First-principles data

With r²SCAN, we obtain for B2 HfCo (Pm-3m) a strain at the best match to InP(001) that keeps its symmetry of 6.8 %, a smallest cell that fits InP(001) within 2% of 87 Å², a strain at the best simple match to InP(001) that keeps its symmetry of 6.8 % and a strain at the best simple match to InP(001) of 6.8 %.
Calculations on CuGa3P2Te2 (P-4m2) with r²SCAN yield a strain at the best match to InP(001) that keeps its symmetry of 3.7 %, a smallest cell that fits InP(001) within 2% of 157 Å², a strain at the best simple match to InP(001) that keeps its symmetry of 3.7 % and a strain at the best simple match to InP(001) of 3.7 %.
Calculations on Co6AlGe (P4/mmm) with r²SCAN yield a strain at the best match to InP(001) that keeps its symmetry of 4.6 %, a smallest cell that fits InP(001) within 2% of 140 Å², a strain at the best simple match to InP(001) that keeps its symmetry of 4.6 % and a strain at the best simple match to InP(001) of 4.6 %.